[HSE06] monoclinic HfO2 (P21/c), interstitial H, charge +1: distance from H to Hf (the nearest Hf) = 2.33 Å, stretching force constant between H and Hf (the nearest Hf) = 2.8 eV/Å², distance from H to O (the 4th nearest O) = 2.50 Å, stretching force constant between H and O (the 4th nearest O) = -0.6 eV/Å²